Calculated properties

formula  symmetry  case  functional  computed band gap [eV]
La2Y3LuO9  Cm  -2% biaxial strain in the (100) plane  PBE  3.63